{"compound": "TaMoS2Se2", "space_group": "P3m1, trigonal", "system": "Sb-on-Se substitution (Sb(Se)) (next to 3 Mo), 1 in 8", "method": "PBE+D3(BJ)", "remark": "doubtful", "average DOS within approximately ±0.4 eV of the Fermi level [states/eV per atom]": 0.523}
{"compound": "NbV2WSi8", "space_group": "Pmmm", "system": "Ti substituting for V, 1 in 4", "method": "DFT-PBE", "average DOS within approximately ±0.4 eV of the Fermi level [states/eV per atom]": 0.347}
{"compound": "In5As4Sb", "space_group": "I-4m2, tetragonal", "system": "(100) surface, 6.6 Å film", "method": "DFT-PBEsol", "mean nearest-neighbour distance [Å]": 2.658, "film thickness measured between the outermost atomic centers [Å]": 5.177, "shortest interatomic distance d_min [Å]": 2.631}
{"compound": "Sc2InGaN4", "space_group": "Pmm2", "method": "DFT-PBEsol", "remark": "doubtful", "hole conductivity effective mass (directional harmonic mean) [m₀]": 0.574}